Crystal, Symmetry, System, Theory, Remark, Result, lab value
CaLa2ZrO6, "R-3, no. 148", "(11-20) face, 11.9 Å thin film", HISS+SOC, -, calculated minimum vertical band gap 5.479 eV, -
Li2Nb2Se3S, "P3m1, no. 156", "(11-20) face, 5.2 Å thin film", HISS, -, calculated minimum vertical band gap 0.905 eV, -
SnS, "I4/m, no. 87", "(110) face, 11.8 Å thin film", HSE, -, calculated minimum vertical band gap 2.143 eV, "bulk SnS (orthorhombic, Pnma): smallest direct gap 1.3 eV (bulk)"
AgHg2AlS4, "I-42m, no. 121", "(100) face, 8.6 Å thin film", HISS, -, calculated minimum vertical band gap 3.057 eV, -
Cu2GeS2Se, "Imm2, no. 44", "(010) face, 11.2 Å thin film", HSE, -, calculated minimum vertical band gap 0.843 eV, -
MgPb2SnSe4, C2/m, "(010) surface, 4.2 Å film", r²SCAN, -, calculated minimum vertical band gap 2.269 eV, -
Zn2In2O5, "R3m, no. 160", "(11-20) face, 3.4 Å thin film", r²SCAN, -, calculated minimum vertical band gap 1.375 eV, -
Li3NbO4, "Pmn2_1, no. 31", "(010) face, 11.2 Å thin film", HSE, -, calculated minimum vertical band gap 6.597 eV, -
W4MoS6Te4, "Cm, no. 8", "nanosheet, layer count 2", HSE06+D3(BJ), -, calculated minimum vertical band gap 1.315 eV; hole effective mass (harmonic mean over directions) 1.941 m₀, -
Cs4PtO4, "I4/m, no. 87", "(100) face, 8.5 Å thin film", HSE, -, calculated minimum vertical band gap 1.177 eV, -
KNa2VO4, "I-42m, no. 121", "(100) face, 5.7 Å thin film", HSE03, -, calculated minimum vertical band gap 4.679 eV, -
MgPbSnSe3, "P3m1, no. 156", "(11-20) face, 6.2 Å thin film", HSE, -, calculated minimum vertical band gap 1.054 eV, -
Cs2SnZn2Te4, "C2/m, no. 12", "(010) face, 4.5 Å thin film", N12-SX, -, calculated minimum vertical band gap 2.139 eV, -
Ga3PAsSb, "Cmc2_1, no. 36", -, GLLB-SC, -, calculated minimum vertical band gap 0.677 eV, -
Ag2HgGeSe2Te2, "Fmm2, no. 42", "(110) face, 6.1 Å thin film", GAM, "doubtful: the cells may differ in a second way, such as a distortion that only some of them made, so their differences needn't come from the stated change", calculated minimum vertical band gap 1.047 eV, -
ordered InAs0.4Sb0.6, "Cm, no. 8", "(010) face, 6.7 Å thin film", HSE, -, calculated minimum vertical band gap 1.159 eV, "bulk InAs0.4Sb0.6 (alloy, F-43m): optical gap 0.1 eV (298 K, approximate composition of gap minimum; may be raised by Moss-Burstein shift, optical absorption)"
KCuO2, "Cmcm, no. 63", "(100) face, 4.5 Å thin film", HSEsol, -, calculated minimum vertical band gap 3.459 eV, -
La3CuO6, -, "thin film exposing the (110) face, thickness ≈ 10 Å, indices referred to the ordered cell, Se substituted for the outermost O", HSE, -, calculated minimum vertical band gap 1.258 eV, -
Cs2AgAuCl6, I4/mmm, "(100) surface, 10.8 Å film", HSE, -, calculated minimum vertical band gap 2.231 eV, -
ordered K0.6Na0.4I, "Immm, no. 71", "(010) face, 3.4 Å thin film", r2SCAN+D3(BJ)-ATM, -, calculated minimum vertical band gap 4.607 eV, -
RbMgBi, "P4/nmm, no. 129", "(100) face, 12.4 Å thin film", HSE, -, calculated minimum vertical band gap 0.824 eV, -
Ca2HgSn, "Fm-3m, no. 225", -, rev-vdW-DF2, doubtful: the gap is so narrow that the bands may be crossed or inverted, calculated minimum vertical band gap 0.038 eV, -
Sr2CrN3, P-1, "(001) surface, 6.0 Å film", GGA-PBEsol, -, calculated minimum vertical band gap 1.359 eV, -
SrIn2N2, "P6_3/mmc, no. 194", "(11-20) face, 3.5 Å thin film", HSE, -, calculated minimum vertical band gap 1.369 eV, -
Al2MoO6, "P4_2/mnm, no. 136", "(100) face, 6.7 Å thin film", HSE12s, -, calculated minimum vertical band gap 2.146 eV, -
Cd3Zn2S2Se3, "R3m, no. 160", "(11-20) face, 6.1 Å thin film", HSE, -, calculated minimum vertical band gap 2.660 eV, -
In2ZrTe3, C2/m, "(010) surface, 6.4 Å film", HSE, -, calculated minimum vertical band gap 0.800 eV, -
MgHgZnS3, "Imm2, no. 44", "(100) face, 7.9 Å thin film", HSE, -, calculated minimum vertical band gap 2.522 eV, -
RbSnCl3, "P2_1/m, no. 11", "(100) face, 16.5 Å thin film", HSEsol, -, calculated minimum vertical band gap 4.146 eV, -
MgSnF6, "R-3, no. 148", "(11-20) face, 13.3 Å thin film", OFR2, -, calculated minimum vertical band gap 4.889 eV, -
WMoS3Se, "Cm, no. 8", -, r2SCAN+D3(BJ), -, calculated minimum vertical band gap 1.621 eV, -
NaIO3, "Pnma, no. 62", "(100) face, 6.4 Å thin film", SCAN+rVV10, -, calculated minimum vertical band gap 4.117 eV, -